Calculated properties

Task: estimate the r2SCAN meta-GGA result for the recoil ejection of HfCl from the surface of initially bare monoclinic HfO2(-111), then modified (O replaced by 2 Cl: 3.1 per nm²) (kick along the outward normal to the group HfCl as a whole with ligands that it shared with its neighbours, which has 4 Hf-O, 1 Hf-Cl and 1 Cl-Hf bonds to the surface and whose Hf lies 2.33 Å below the highest atom, 1.31 nm² cell at 0 K).
Answer: mean d_Hf-O to the surface prior to the kick 2.03 Å, pre-recoil Hf–Cl bond distance between the kicked species and the surface 2.75 Å, pre-recoil Cl–Hf bond distance between the kicked species and the surface 2.62 Å, d_Hf–Cl (intragroup, before kick) 2.52 Å, initial net Bader charge of the group 1.89 e and atoms-in-molecules (AIM) charge on the kicked Hf before the impulse 2.54 e